Compound & Space group & Case & Method & Remark & Substitution energy E$_{sub}$ [eV] \\
\hline
molybdenum diphosphide (MoP$_2$) & Cmc2$_1$ & Y incorporated on the Mo sublattice ($\mathrm{Y_{Mo}}$), 1 in every 12 substituted & r2SCAN & - & 0.8 \\
NiAs-type TiSe & P63/mmc & Re substituting for Ti, 1 in 18 & PBEsol & - & 3.6 \\
titanium dioxide(B) & - & Er incorporated on the Ti sublattice ($\mathrm{Er_{Ti}}$) (6-fold site), 1 in every 12 substituted & PBEsol & - & 1.9 \\
NbVC & P3m1 & Ge incorporated on the C sublattice ($\mathrm{Ge_{C}}$) (next to 6 V), 1 in every 12 substituted & r2SCAN & - & 3.8 \\
ZrTeS4 & Pmn21 & Br substituting for S (site 1 of 4), 1 in 16 & PET-OMat-S+D3(BJ) (machine-learned potential) & - & -0.1 \\
ScPt$_2$ & Fddd & Ni incorporated on the Pt sublattice ($\mathrm{Ni_{Pt}}$) (next to 6 Pt and 6 Sc), 1 in every 16 substituted & HSE06 & - & 1.4 \\
rock-salt barium oxide & Fm-3m & Rb incorporated on the Ba sublattice ($\mathrm{Rb_{Ba}}$), 1 in every 27 substituted & r2SCAN & - & 3.7 \\
Zr$_6$RhAl$_2$ & P-62m & Ge incorporated on the Al sublattice ($\mathrm{Ge_{Al}}$), 1 in every 6 substituted & r2SCAN & - & -0.9 \\
Hg$_3$ZnTe$_4$ & R3m & In incorporated on the Zn sublattice ($\mathrm{In_{Zn}}$), 1 in every 4 substituted & HSE06 & doubtful: it includes the strain energy of another functional's geometry & 0.8 \\
Sr$_3$Sn$_2$O$_7$ & Cmcm & Br incorporated on the O sublattice ($\mathrm{Br_{O}}$) (site 1 of 4), 1 in every 28 substituted & PBEsol+D3(BJ) & doubtful: it includes the strain energy of another functional's geometry & 3.9 \\
NbRh & Pmma & In incorporated on the Rh sublattice ($\mathrm{In_{Rh}}$) (site 1 of 2), 1 in every 12 substituted & r2SCAN & - & 1.2 \\
V$_2$Ru$_3$ & I4/mmm & Zr incorporated on the vanadium sublattice ($\mathrm{Zr_{V}}$), 1 in every 10 substituted & r2SCAN & - & 0.2 \\
Al$_3$As$_2$Sb & P1 & Ge incorporated on the Al sublattice ($\mathrm{Ge_{Al}}$) (site 4 of 6), 1 in every 12 substituted & HSE06 & doubtful: it includes the strain energy of another functional's geometry & 1.7 \\
Ba2BiTaO6 & C2/m & Cs substituting for Ba, 1 in 6 & HSE06 & - & 4.1 \\
ZrTiCu & P4/nmm & Hf substituting for Ti, 1 in 8 & r²SCAN-L & doubtful: it includes the strain energy of another functional's geometry & 0.0 \\
Mg$_3$Rh$_2$PdIn$_3$ & P-62m & Ag incorporated on the Rh sublattice ($\mathrm{Ag_{Rh}}$), 1 in every 6 substituted & PBEsol & - & 0.7 \\